DFT results

HSE06 ΔSCF on r2SCAN geometries predicts that a Ga–Zn defect pair (Ga$_{\mathrm{Al}}$–Zn$_{\mathrm{Al}}$) in w-aluminium nitride (charge -1, atom: N with 2 Al at 1.84 Å, 1 Ga at 1.91 Å and 1 Zn at 2.01 Å, 1.9 Å from the defect) (remark: such values missed their lab check) has a N 1s XPS chemical shift relative to the defect-free host of -0.95 eV.
HSE06 ΔSCF predicts that an N atom (bonded to 1 N at 1.26 Å and 2 Ga at 2.02 to 2.08 Å; 1.6 Å from the defect's centre; 5.7 Å into the GaN from the interface at the N face (000-1) of GaN) at a Ga vacancy (charge +3; 4.2 Å into the GaN from the interface at the N face (000-1) of GaN) in a stack of Al2O3 on GaN(0001) (remark: atoms' shifts narrowly missed their lab check; one small model of the interface; the glass has partly ordered; atoms move off their sites; not converged with the cell's size) has a ΔBE (N 1s, same atom, with defect minus without) of 2.64 eV.
HSE06 ΔSCF on r2SCAN geometries gives a C–C defect pair (C$_{\mathrm{N}}$–C$_{\mathrm{N}}$) in c-boron nitride (charge 0, atom: N with 4 B at 1.57 to 1.60 Å, 2.6 Å from the defect) (remark: such values missed their lab check) a N 1s XPS chemical shift relative to the defect-free host of 0.08 eV.
r2SCAN ΔSCF on HSE06 geometries predicts that an N atom (bonded to 3 Si at 1.71 to 1.79 Å; 4.9 Å from the defect's centre; 0.2 Å into the amorphous Si3N4 from the interface) at interstitial H (charge -1; 0.8 Å into the Si from the interface) in a stack of Si3N4 on Si(001) (remark: atoms' shifts narrowly missed their lab check; one small model of the interface) has a N 1s CLS vs. mean BE inside defect-free a-Si$_3$N$_4$ of -0.72 eV.
PBEsol ΔSCF on HSE06 geometries predicts that an N atom (bonded to 1 H at 1.03 Å and 3 Si at 1.79 to 1.90 Å; bonded to the added H; 0.5 Å into the amorphous Si4O5N2 from the interface) at a regular Si-Si bond with added 2 H (charge +2; 0.6 Å into the Si from the interface) in a stack of Si(001) with an overlayer of Si$_4$O$_5$N$_2$ (remark: atoms' shifts narrowly missed their lab check; one small model of the interface) has a ΔBE (N 1s, same atom, with defect minus without) of 2.64 eV, a N 1s chemical shift due to initial-state effects, relative to the same atom in the defect-free system of 2.52 eV and a screening part of the defect-induced N 1s core-level shift (same atom, with vs. without the defect) of 0.12 eV.
r2SCAN ΔSCF on r2SCAN+rVV10 geometries gives an N atom (in a molecule with no bond to the surface; bonded to 2 C and W; one of 2 alike) of intact adsorbed W(NtBu)2(NMe2)2 on α-cristobalite SiO2(101) with 2.4 OSiMe3 and 2.4 OH per nm² (coverage 0.61 per nm²) (remark: not checked against measurements; one of several forms of this termination) a core-level nitrogen 1s binding-energy shift relative to N bonded to 2 C and W in gaseous W(NtBu)2(NMe2)2 of -0.85 eV, an initial-state part of the N 1s shift (relative to N bonded to 2 C and W in gaseous W(NtBu)2(NMe2)2) of -0.13 eV and a final-state (screening) part of the N 1s shift (relative to N bonded to 2 C and W in gaseous W(NtBu)2(NMe2)2) of -0.72 eV.
PBEsol ΔSCF on HSE06 geometries gives an N atom (bonded to 2 Si at 1.62 to 1.65 Å with an angle of 132°; 3.8 Å from the defect's centre; 2.6 Å into the amorphous Si3N4 from the interface) at a Si dangling bond (backed by two N and one O) with As in place of the Si (charge -2; at the interface) in a stack of SiO2 on Si3N4 (remark: atoms' shifts narrowly missed their lab check; one small model of the interface) a ΔBE (N 1s, same atom, with defect minus without) of -2.84 eV, a N 1s chemical shift due to initial-state effects, relative to the same atom in the defect-free system of -2.71 eV and a screening part of the defect-induced N 1s core-level shift (same atom, with vs. without the defect) of -0.13 eV.
PBEsol ΔSCF on HSE06 geometries gives an N atom (bonded to 2 Al at 1.88 to 1.97 Å, 1 Si at 1.93 Å and 1 Ga at 2.12 Å; 3.3 Å from the defect's centre; 0.4 Å into the Al0.25Ga0.75N from the interface at the N face (000-1) of Al0.25Ga0.75N) at an N vacancy (charge +1; 3.3 Å into the Al0.25Ga0.75N from the interface at the N face (000-1) of Al0.25Ga0.75N) in a stack of Si$_3$N$_4$/Al$_{0.25}$Ga$_{0.75}$N system (polar Al$_{0.25}$Ga$_{0.75}$N orientations) (remark: atoms' shifts narrowly missed their lab check; one small model of the interface) a N 1s binding energy shift referenced to the average in the interior of defect-free Al$_{0.25}$Ga$_{0.75}$N of 0.91 eV, an initial-state part of ΔE$_B$(N 1s) w.r.t. the mean E$_B$ of interior sites in Al$_{0.25}$Ga$_{0.75}$N with the defect absent of 0.96 eV and a final-state contribution to the N 1s binding-energy shift relative to the mean line inside defect-free Al$_{0.25}$Ga$_{0.75}$N of -0.05 eV.
PBEsol ΔSCF on r2SCAN+rVV10 geometries predicts that an N atom (bonded to C and Mo; one of 2 alike) of intact adsorbed Mo(NtBu)2(NMe2)2 on surface-hydroxylated m-HfO$_2$($\bar{1}$11) (2.3 OH_t and 2.3 OH_br per nm²) (coverage 0.57 per nm²) (remark: not checked against measurements) has a core-level N 1s binding-energy shift (relative to N bonded to C and Mo in gaseous Mo(NtBu)2(NMe2)2) of -0.02 eV.
r2SCAN ΔSCF predicts that N on O's site next to Sc on Hf's site in HfZrO4 (space group Pc) (polar orthorhombic phase, Hf and Zr in alternate (001) planes, charge 0, on the O site with 2 Hf at 2.04 to 2.13 Å and 1 Zr at 2.17 Å, atom: N with 1 O at 1.52 Å, 1 Hf at 2.13 Å, 1 Sc at 2.21 Å and 2 Zr at 2.25 to 2.84 Å, part of the defect) (remark: such values missed their lab check) has a N 1s BE shift referenced to the nitrogen-on-oxygen defect with charge -1 of 2.33 eV, an initial-state component of the N 1s XPS chemical shift, referenced to nitrogen substituting for oxygen in the -1 charge state of 2.11 eV and a core-hole screening contribution to the N 1s binding-energy shift with respect to substitutional N_O with charge -1 of 0.22 eV.
PBEsol ΔSCF on r2SCAN+rVV10 geometries predicts that an N atom (in C4H13HfN2O; bonded to 2 C and Hf; one of 2 alike) of the adsorbed product of the step O-Hf(NMe2)3* + H2O → O-Hf(NMe2)2(OH)* + HNMe2 (earlier: Hf(NMe2)4 binds at O-H and loses NMe2 as HNMe2) on hydroxylated (001) surface of monoclinic ZrO$_2$ with 7.5 bridging OH groups per nm² (coverage 0.93 per nm²) (remark: not checked against measurements; the product may have lower forms) has a N 1s XPS chemical shift vs. N bonded to 2 C and one Hf in gaseous tetrakis(dimethylamido)hafnium of -0.63 eV.
HSE06 ΔSCF on r2SCAN+rVV10 geometries gives an N atom (in C8H23HfN4; bonded to 2 C and Hf; N-C 1.45 to 1.46 Å, N-Hf 2.07 Å; one of 2 alike) of reacted Hf(NMe2)4 (split into C8H23HfN4 (on C) and H (on C)) on bare diamond(100), with symmetric dimers (2×1) (coverage 0.99 per nm²) (remark: not checked against measurements; other products may be lower) a N 1s XPS chemical shift vs. N bonded to 2 C and one Hf in gaseous tetrakis(dimethylamido)hafnium of -0.31 eV.